DFT results

Cd2Sn2SSe2Te (Pmm2, no. 25), superlattice with 2/2 periodicity
functional: MACE-MPA-0 (machine-learned potential)
formation energy: -0.41 eV per atom

molybdenum disulfide, two-dimensional (2D) nanosheet
functional: PBE+D3(BJ)
length of lattice vector a: 3.152 angstrom
average nearest-neighbor distance ⟨dNN⟩: 2.403 angstrom
thickness d from the bottommost to the topmost atom: 3.137 angstrom